[HSE06 on r²SCAN geometries] non-crystalline InGaZnO4, In atom (bonded to 5 O at 2.01 to 2.36 Å), melt-quench model no. 4, without defects (remark: such values missed their lab check, which had only other elements; a learned potential made the glass): C_Q (e²qQ/h) of ¹¹⁵In = -269 MHz
[ωB97M-V/SMD//B3LYP-D4 with no outer waters] [Ge(C2H5O2)(OH)3] dissolved in water, tetrahedral, singlet, ligand bound by 1 alcohol O, protonated at alcohol O; ligand, in any protonation state: ethylene glycol: Wiberg bond order from Ge to the ligand's alcohol O = 0.73, lowest Wiberg index between germanium and a hydroxo ligand = 0.76, Ge–OH Wiberg bond order (highest value) = 0.77
[a collision-limit estimate on r²SCAN-D4//PBE0-D3(BJ)] the gas-phase reaction YCp3(PH3) → YCp3 + PH3 (remark: not checked against measurements): log10(k∞,max/s⁻¹) at 200 °C = 11.9, log10(k∞,max/s⁻¹) at 300 °C = 12.8
[r²SCAN+rVV10 on rescaled rev-vdW-DF2 geometries] Ta substituting for one Pt atom at a depth of 1.0 Å in Si-terminated PtSi(011), indices refer to a cell with b < a < c (remark: the same calculation in rev-vdW-DF2 missed its lab check on pure metals): substitution energy of Ta for Pt relative to bulk Ta and bulk Pt = 1.60 eV, segregation energy ΔE_seg referenced to a like site 4.0 Å beneath the surface (negative values favour this site) = 0.42 eV
[B2GP-PLYP-D3(BJ)//ωB97X-D3(BJ)] vapor-phase Al2Cl6 splitting into two neutral AlCl3 species (remark: not checked against measurements): BDE(0 K) = 1.39 eV
[LAK on r²SCAN geometries] amorphous indium gallium zinc oxide with an atomic ratio of In:Ga:Zn = 4:2:3, In atom (bonded to 6 O; 3.69 Å from the defect) at an O vacancy (charge 0; the missing O was bonded to 2 In and 1 Ga; nearest metals Ga at 1.4 Å, In at 1.8 Å, In at 2.3 Å, Zn at 2.7 Å and Zn at 3.4 Å) (remark: such values missed their lab check, which had only other elements; a learned potential made the glass): C_Q (e²qQ/h) of ¹¹⁵In = -135 MHz
[scalar-relativistic LDA] single gas-phase pair of neutral Rh and W atoms, lowest-energy state found, with respect to the isolated atoms (remark: not checked against measurements): pair potential V(r) at r = 0.9 Å = 376.3 eV, pair potential V(r) at r = 1 Å = 222.5 eV
[r²SCAN + T-matrix and Boltzmann transport] cubic AlP, aluminum vacancies, charge state -3, free-carrier scattering neglected, defect concentration 1 × 10²⁰ cm⁻³ (remark: this method missed its lab check on dopants that give free carriers; the defect's scattering is probably a little low; the change in the bonds probably reaches beyond the atoms calculated; a lower structure may have been missed; this charge state may not be the stable one): 200 K lattice thermal conductivity = 62.0 W/(m·K), 400 K lattice thermal conductivity = 35.5 W/(m·K), 600 K lattice thermal conductivity = 25.8 W/(m·K)
[transition-state theory on rev-vdW-DF2//r²SCAN+rVV10] clean (0001) surface of ruthenium, reaction Ru(tmm)(CO)3 → C7H5O3Ru* + H* (by C-H scission; Ru(tmm)(CO)3 = tricarbonyl(trimethylenemethane)ruthenium) at a full inhibitor layer of 3-hexyne (bound by hexyne → C6H9* + ½ H2; 3.2 per nm²), less one molecule per cell,, 1.57 nm² slab cell, gas phase at 10 Pa (remark: not checked against measurements; with estimated vibrations): log10(k/s⁻¹) from the adsorbed state at 250 °C = 1.2
[HISS] an O vacancy near the interface of Al2O3 on GaN(0001), 1.1 Å into the amorphous Al2O3 from interface 1, the Ga face, (0001), of GaN against Al2O3, total charge +1, reaction: H in the O vacancy → the vacancy + H on a nearby anion (remark: one path at one site in one model; not checked against measurements): forward energy barrier = 2.17 eV, barrier height for the reverse reaction = 0.76 eV, energy difference between final and initial states, E_f − Ei = 1.41 eV
[rev-vdW-DF2] substitutional I at the Ni site 2.1 Å below the Al/Ni-terminated NiAl(110) surface (remark: metastable, as a structure with a displaced host atom lies over 1 eV lower): z(I) − z(top atoms of clean surface) = -1.53 Å, deviation of the iodine atom from the regular lattice position = 0.61 Å, nearest-neighbor I–Ni distance = 2.55 Å, nearest-neighbor I–Al distance = 2.71 Å, I Bader charge = -0.92 e, maximum host-atom displacement = 0.80 Å
[PBEsol ΔSCF on r²SCAN+rVV10 geometries] clean RuAl(110), Co atom (in C10H9Co2O4; bonded to 4 C and Co, and to 2 Al and Ru of the surface) of reacted dicobalt hexacarbonyl tert-butylacetylene (split into C10H9Co2O4 (on Al and Ru), 2 × CO (on Ru) and H (on Ru)), adsorption density 1.00 nm⁻² (remark: its lab check passed, but had no case like this; its calibration, in a metal, may not carry over; other products may be lower; less sure for a transition metal in a compound): BE(Co 2p3/2) relative to the Fermi edge with single-line experimental calibration = 779.47 eV